Computed values

Compound & Space group & Functional & Result \\
\hline
AuGaSeTe & P-6m2, No. 187 & PBE+D3(BJ) & mass per unit volume 7.024 g/cm3; average distance from each atom to its closest neighbor 2.522 Å; unit cell dimension a 4.112 Å; lattice constant c 15.29 Å; avg. NN distance at the Au site (4 neighbors) 2.563 Å \\
TiTaNbN3 & P3m1, No. 156 & PET-OMAD-S (machine-learned potential) & formation energy per atom -1.43 eV atom⁻¹ \\